Simulation summary

FeMnCs2S4 (Imm2, no. 44), -3% biaxial strain in the (001) plane / PET-OMat-S (machine-learned potential) (remark: not the ground state) / volume per atom: 28.0 Å³/atom
TaScO4 (P-4m2, no. 115) / DFT-PBEsol / volume per atom: 10.4 Å³/atom
MnCuTlN2 (P-4m2, no. 115) / DFT-r2SCAN / volume per atom: 16.5 Å³/atom
Sn2AuSb2 (C222, no. 21) / DFT-PBEsol / volume per atom: 25.4 Å³/atom